Computed values

Compound  Symmetry  Method  Structural energy difference relative to the P21/c form [meV atom⁻¹]
HfO2  Pca21  WC  14.85